At the r2SCAN level, Zr$_{13}$Pd$_{11}$Cu$_{2}$Pb$_{13}$ (R3, #146) shows a K$_{0}$ of 116 GPa.